Computed values

r2SCAN+rVV10//rev-vdW-DF2 predicts that the dissociation of adsorbed CH3OH into adsorbed CH3O and H on Ir(211) at an EtCp precoverage of 1.6 nm⁻² (surface cell area 1.82 nm²) (remark: not checked against measurements) has a ΔE_rxn (species adsorbed separately) of -0.95 eV. r2SCAN+rVV10//rev-vdW-DF2 predicts that the H-transfer step from adsorbed CH3OH to the Rh(100) surface, CH3OH* → CH3O* + H* (remark: not checked against measurements) has a ΔE_rxn (species adsorbed separately) of -0.49 eV. RPBE//r2SCAN+rVV10 predicts that the etch step *AuF + *F → AuF2(g) (the Au is an adatom, and takes F from the terrace) on Au(111) with 3.4×10¹⁴ cm⁻² F adsorbed on the terrace (1.16 nm² surface cell) (remark: not checked against measurements; the open-shell product is less sure) has a reaction energy with the separated products as the final state of 0.72 eV and an energy change on desorption of the gaseous product of 1.29 eV. RPBE//r2SCAN+rVV10 gives the reaction O-H* + SiH2Me2 → O-SiHMe2* + H2 (first ligand exchange) on hydroxylated m-HfO2(-111) slab carrying 2.3 terminal OH and 2.3 bridging OH groups per square nanometre (1.31 nm² supercell) (remark: not checked against measurements; other bonds change too) a reaction energy with reactants and products at infinite separation of 0.31 eV, a ΔE (separated reactants → adsorbed products, before desorption) of 0.54 eV and an energy required to desorb the gaseous product of -0.23 eV. RPBE//rev-vdW-DF2 gives CHOH(ads) → COH(ads) + H(ads) on Al/Cu-terminated θ-CuAl2(101) (remark: not checked against measurements) a ΔE_rxn (species adsorbed separately) of 0.66 eV. rev-vdW-DF2 predicts that the decomposition of surface-bound CH3CH2OH to surface-bound CH3CH2O and H on Mo(110) with 1.8 coadsorbed CH2CHCHCH2 per nm² (surface cell area 1.12 nm²) (remark: not checked against measurements; the layer has a lower arrangement that the search missed) has a ΔE_rxn (species adsorbed separately) of -1.73 eV. HSE06-D3(BJ)//r2SCAN+rVV10 gives the reaction BCl2* + H* → BCl* + HCl(g) (elimination from an adsorbed fragment; the group's Cl leaves with the other site's H, and its B atom bonds to that site) at the two atoms of one dimer (Ge-BCl2 and Ge-H) on Ge(001)-(2×1):H surface, apart from the reacting sites (2.56 nm² surface cell) (remark: not checked against measurements; other bonds change too) a ΔE to the non-interacting products (reaction energy) of 2.39 eV, a ΔE_rxn (adsorbed products, before desorption) of 2.11 eV and a ΔE_des of the gaseous product of 0.28 eV. RPBE//r2SCAN+rVV10 predicts that the reaction N2H4(g) → NH2* + NH2* (dissociative adsorption; NH2 goes to the Al atom and NH2 to the N atom) at two bonded surface atoms (bare Al and bare N) on clean (10-10)-oriented AlN surface (1.23 nm² surface cell) (remark: not checked against measurements; one fragment hasn't reached its own site; other bonds change too) has a reaction energy ΔE, separated reactants → product of -1.76 eV. optB88-vdW//rev-vdW-DF2 predicts that the reaction AlH* → Al* + H* on Al-terminated NiAl(100) (remark: this method puts whole depositions too far uphill) has a ΔE_rxn (species adsorbed separately) of -0.27 eV. RPBE//rev-vdW-DF2 gives the bond-breaking step that turns adsorbed Hf(NH3)I2 into adsorbed Hf(NH3)I plus iodine adatom on Hf/N-terminated HfN(100) (remark: this method puts whole depositions too far uphill) a ΔE_rxn (species adsorbed separately) of 0.21 eV. rev-vdW-DF2 predicts that the reaction ZrBr4* + Al* → ZrBr3* + AlBr* on Al-terminated D023-ZrAl3(110) (remark: this method puts whole depositions too far uphill) has a ΔE_rxn (species adsorbed separately) of 0.71 eV. RPBE//r2SCAN+rVV10 predicts that the etch step (*NH)Si(CH3)3 + HF(g) → *NH2 + SiF(CH3)3(g) (HF breaking the last Si-N back bond) on α-cristobalite SiO2(101) at a single-silanol coverage of 4.9 groups/nm² (1.63 nm² surface cell) (remark: not checked against measurements) has a ΔE_rxn with reactants and products at infinite separation of -1.06 eV, an energy of the adsorbed products relative to the separated reactants of -0.98 eV and an E_des of the gaseous product of -0.08 eV.